Compound & Symmetry & Method & Result \\
\hline
AsLu2Te & P6_3/mmc, #194 & MS0 & volume 24.6 Å³ per atom \\
AuNiRuSi3 & Pm, #6 & TM & density of states within about 0.4 eV of the Fermi level 0.329 states/eV per atom \\